{"formula": "hexagonal Ti₆O₉(BO₃)N", "sg": "#174", "xc": "r2SCAN", "high-frequency relative permittivity": 5.97, "lowest zone-center optical phonon frequency [cm^-1]": 84, "highest phonon frequency at Γ with the non-analytical term correction [cm^-1]": 1369}
{"formula": "KNaGdScS4", "sg": "P2/m", "xc": "r2SCAN", "enthalpy of formation [eV per atom]": -2.06}
{"formula": "In2S3", "sg": "Cm", "xc": "r2SCAN", "enthalpy of formation [eV per atom]": -0.73, "expt.": "In2S3 (I41/amd): formation enthalpy = -0.7371 eV/atom (298 K)"}
{"formula": "AgP3", "sg": "I-42d", "case": "(116) surface", "xc": "r2SCAN", "remark": "may be polar", "surface energy γ [J/m^2]": 0.53}